crystal & symmetry & system & theory & remark & result \\
\hline
Cd₂GeI₆(01-15) surface & R-3m & - & optB86b-vdW & - & specific surface energy 0.25 J/m2 \\
lithium zirconium telluride (LiZr₂Te₃) & P6₃/mmc & - & r2SCAN+rVV10 & - & magnetization M 0.00 Bohr magnetons per atom \\
lithium calcium hydride (LiCaH₃) & P4/mbm & - & r2SCAN & - & ionisation energy of a hydrogen-like donor 14.23 meV; a_B* of a hydrogen-like donor 20.7 Å; ε_static (point-charge screening) 24.6 \\
InP: InP with 2 C and 2 O added, and 1 In and 1 P removed, in charge state −2, structure 5bdcf9 & - & - & our DFT code (PBEsol) & - & E − E_initial -3.12 eV \\
sodium lithium barium hydride (NaLiBa₂H₆) & Fm-3m & - & HSE06 & - & theoretical minimum vertical gap between the valence and conduction bands 3.15 eV \\
potassium bismuth cobalt oxide (KBiCo₂O₆) & C2/m & no spin & r2SCAN & - & ρ 5.14 g/cm^3; cohesive energy (E_coh) 4.27 eV per atom \\
Os-Ir-Al compound OsIr₃Al₄ & I4/mmm & - & r2SCAN & - & E_form -0.95 eV per atom \\
indium zirconium bromide (In₂ZrBr₆) & P4/mnc & - & HSE06 & - & theoretical minimum vertical gap between the valence and conduction bands 2.88 eV \\
half-Heusler YbPdBi & - & - & r2SCAN+rVV10 & - & theoretical E_g 0.00 eV \\
La₂TeI₂ & R-3m & - & vdW-DF-cx & - & area-normalized exfoliation energy 14.0 meV/Å² \\
V10Au2Al6C5 & R-3m & - & r2SCAN & - & E_form -0.54 eV per atom \\
Np-Au-Pb compound NpAuPb & F-43m & - & r2SCAN & - & maximum local magnetic moment 3.78 Bohr magnetons; saturation magnetization 0.00 T; magnitude of the spin polarisation P at the Fermi energy 0.0 %; ferromagnetic stabilization energy relative to the lowest competing magnetic order -19 meV per magnetic atom \\
rubidium neodymium oxide (RbNdO₂) & R-3m & - & r2SCAN, with faces that a learned potential relaxed and DFT didn't & - & formation energy of a 5 nm nanoparticle from MLIP-relaxed slabs (no DFT relaxation) -2.704 eV per atom \\
SnSe:Na ([Na] = 10^19.7 cm⁻³, growth temperature 700 °C, anion share 0.9) & - & - & VASP (PBEsol with hybrid band edges) & in holes, at the solubility limit & common logarithm of the doping limit per cubic centimetre 20.40 \\
GaP:Mg ([Mg] = 2×10¹⁶ cm⁻³, ε = +0.6%) & - & - & VASP (r2SCAN) & - & E_B 44.4 meV; root-mean-square radius 2.50 nm; temperature of free-carrier freeze-out 124 K \\
solid solution of 32 mol% AlAs in GaAs, Mg-doped at a level of 10^17.5 cm⁻³, after growth at 425 °C with anion share 0 & - & - & VASP (PBEsol) & in holes, at the solubility limit & common logarithm of the doping limit per cubic centimetre 17.11 \\